Computed values

non-crystalline In-Zn oxide of metal composition In:Zn = 1:1, O atom (bonded to 3 In and 1 Zn; 3.94 Å from the defect) at interstitial H (charge -1; as H on metal; nearest metals Zn at 1.7 Å, Zn at 1.8 Å, Zn at 2.8 Å, Zn at 3.1 Å and In at 3.5 Å) by LAK on r2SCAN geometries (remark: such values missed their lab check; a learned potential made the glass; usually not the lowest form at this charge) -> C_Q (e²qQ/h) of ¹⁷O 2.33 MHz
non-crystalline Ga-Zn oxide of metal composition Ga:Zn = 1:1, O atom (bonded to 2 Ga and 1 Zn at 1.84 to 1.96 Å), defect-free, melt-quenched sample 3 by HSE06 on r2SCAN geometries (remark: such values missed their lab check; a learned potential made the glass) -> C_Q (e²qQ/h) of ¹⁷O 5.13 MHz
amorphous InGaZnO_x (In/Ga/Zn molar ratio 2/3/1), O atom (bonded to 1 In and 2 Ga; 3.24 Å from the defect) at interstitial H (charge +1; as a hydroxyl; nearest metals Ga at 2.5 Å, Zn at 2.6 Å, Zn at 2.8 Å, In at 2.9 Å and In at 2.9 Å) by HSE06 on r2SCAN geometries (remark: such values missed their lab check; a learned potential made the glass) -> C_Q (e²qQ/h) of ¹⁷O 6.13 MHz
non-crystalline In-Ga oxide of metal composition In:Ga = 1:2, O atom (bonded to 3 In and 1 Ga; 2.67 Å from the defect) at interstitial H (charge -1; as H on metal; nearest metals Ga at 1.7 Å, In at 1.9 Å, Ga at 3.1 Å, Ga at 3.2 Å and In at 3.2 Å) by DFT (r2SCAN) (remark: such values missed their lab check; a learned potential made the glass; usually not the lowest form at this charge; includes a lasting rearrangement of the glass) -> C_Q (e²qQ/h) of ¹⁷O -1.54 MHz, EFG asymmetry parameter η 0.25
amorphous In-Zn oxide (In:Zn = 5:1), O atom (bonded to 4 In; 3.35 Å from the defect) (the lower in coupling of 2 such) at an O vacancy with one H 3.7 Å away (charge -1; as H on metal; the missing O was bonded to 3 In; the metals nearest to the vacant site are In at 1.9 Å, In at 2.0 Å, In at 2.4 Å, In at 2.7 Å and Zn at 4.0 Å) by DFT (r2SCAN) (remark: such values missed their lab check; a learned potential made the glass; the structure isn't a minimum in HSE06; it may ionize in a larger cell; metals trap two of the electrons, and in HSE06 such forms are almost never as stable as charge +1) -> C_Q (e²qQ/h) of ¹⁷O 1.31 MHz, EFG asymmetry parameter η 0.45
non-crystalline In-Zn oxide of metal composition In:Zn = 1:2, O atom (bonded to 1 In and 3 Zn; 3.66 Å from the defect) at an O vacancy (charge +2; the missing O was bonded to 2 In and 2 Zn; nearest metals In at 2.4 Å, Zn at 2.5 Å, Zn at 2.7 Å, In at 2.8 Å and Zn at 2.9 Å) by LAK on r2SCAN geometries (remark: such values missed their lab check; a learned potential made the glass; includes a lasting rearrangement of the glass; the sign means little, as η is near 1) -> C_Q (e²qQ/h) of ¹⁷O -2.52 MHz
amorphous InGaZnO_x (In/Ga/Zn molar ratio 1/4/1), O atom (bonded to 1 In and 2 Ga; 3.73 Å from the defect) at interstitial H (charge +1; as a hydroxyl; nearest metals Ga at 2.4 Å, Zn at 2.5 Å, In at 2.6 Å, In at 2.8 Å and Zn at 3.4 Å) by LAK on r2SCAN geometries (remark: such values missed their lab check; a learned potential made the glass) -> C_Q (e²qQ/h) of ¹⁷O 3.94 MHz
amorphous InGaZnO_x (In/Ga/Zn molar ratio 2/1/1), O atom (bonded to 3 In and 1 Ga at 1.82 to 2.53 Å), defect-free, melt-quenched sample 8 by DFT (r2SCAN) (remark: such values missed their lab check; a learned potential made the glass) -> C_Q (e²qQ/h) of ¹⁷O -4.43 MHz, EFG asymmetry parameter η 0.72
amorphous InGaZnO_x (In/Ga/Zn molar ratio 2/1/3), O atom (bonded to 2 In, 1 Ga and 1 Zn; 3.99 Å from the defect) at an O vacancy holding one H (charge +1; as H on metal; the missing O was bonded to 3 In; nearest metals In at 2.1 Å, In at 2.2 Å, In at 2.6 Å, Ga at 2.7 Å and Ga at 3.2 Å) by HSE06 on r2SCAN geometries (remark: such values missed their lab check; a learned potential made the glass; the sign means little, as η is near 1) -> C_Q (e²qQ/h) of ¹⁷O 1.65 MHz
amorphous InGaZnO_x (In/Ga/Zn molar ratio 3/1/2), O atom (bonded to 1 In, 1 Ga and 2 Zn; 2.83 Å from the defect) at an O vacancy with one H 3.6 Å away (charge -1; as H on metal; the missing O was bonded to 3 In and 1 Ga; the metals nearest to the vacant site are Zn at 1.5 Å, Ga at 1.6 Å, In at 2.5 Å, Zn at 2.8 Å and Zn at 3.5 Å) by DFT (r2SCAN) (remark: such values missed their lab check; a learned potential made the glass; it may ionize in a larger cell; metals trap two of the electrons, and in HSE06 such forms are almost never as stable as charge +1) -> C_Q (e²qQ/h) of ¹⁷O -2.19 MHz, EFG asymmetry parameter η 0.62
non-crystalline In-Zn oxide of metal composition In:Zn = 1:5, O atom (bonded to 1 In and 4 Zn; to 4 Zn without the defect; 3.81 Å from the defect) at an O vacancy holding one H (charge -1; as H on metal; the missing O was bonded to 2 In and 2 Zn; nearest metals Zn at 1.8 Å, In at 2.3 Å, In at 2.4 Å, Zn at 2.7 Å and Zn at 3.6 Å) by DFT (r2SCAN) (remark: such values missed their lab check; a learned potential made the glass; it may ionize in a larger cell; metals trap two of the electrons, and in HSE06 such forms are almost never as stable as charge +1) -> C_Q (e²qQ/h) of ¹⁷O 2.81 MHz, EFG asymmetry parameter η 0.24
non-crystalline Ga-Zn oxide of metal composition Ga:Zn = 1:2, O atom (bonded to 1 Ga and 2 Zn; 1.67 Å from the defect) at interstitial H (charge +1; as a hydroxyl; nearest metals Zn at 2.4 Å, Ga at 2.4 Å, Zn at 2.5 Å, Zn at 2.7 Å and Ga at 2.9 Å) by HSE06 on r2SCAN geometries (remark: such values missed their lab check; a learned potential made the glass; the sign means little, as η is near 1) -> C_Q (e²qQ/h) of ¹⁷O 2.76 MHz
amorphous Ga2O3, O atom (bonded to 3 Ga; 2.83 Å from the defect) at an O vacancy holding one H (charge -1; as H on metal; the missing O was bonded to 3 Ga; nearest metals Ga at 2.0 Å, Ga at 2.0 Å, Ga at 2.6 Å, Ga at 2.7 Å and Ga at 3.0 Å) by HSE06 on r2SCAN geometries (remark: such values missed their lab check; a learned potential made the glass; metals trap two of the electrons) -> C_Q (e²qQ/h) of ¹⁷O 5.17 MHz
amorphous InGaZnO_x (In/Ga/Zn molar ratio 2/1/2), O atom (bonded to 3 In and 1 Zn; 3.19 Å from the defect) at an O vacancy (charge 0; the missing O was bonded to 2 In and 1 Zn; nearest metals In at 1.7 Å, In at 1.9 Å, Zn at 2.0 Å, Zn at 2.9 Å and Ga at 3.6 Å) by DFT (r2SCAN) (remark: such values missed their lab check; a learned potential made the glass) -> C_Q (e²qQ/h) of ¹⁷O 2.03 MHz, EFG asymmetry parameter η 0.88
amorphous InGaZnO_x (In/Ga/Zn molar ratio 3/2/1), O atom (bonded to 3 In and 1 Zn; 3.72 Å from the defect) at an O vacancy (charge 0; the missing O was bonded to 2 In and 1 Ga; nearest metals In at 1.5 Å, In at 1.8 Å, Ga at 2.2 Å, In at 3.6 Å and Ga at 3.7 Å) by HSE06 on r2SCAN geometries (remark: such values missed their lab check; a learned potential made the glass; the structure isn't a minimum in HSE06) -> C_Q (e²qQ/h) of ¹⁷O 3.66 MHz
non-crystalline In-Ga oxide of metal composition In:Ga = 1:5, O atom (bonded to 1 In and 2 Ga at 1.84 to 2.40 Å), defect-free, melt-quenched sample 4 by HSE06 on r2SCAN geometries (remark: such values missed their lab check; a learned potential made the glass) -> C_Q (e²qQ/h) of ¹⁷O 5.20 MHz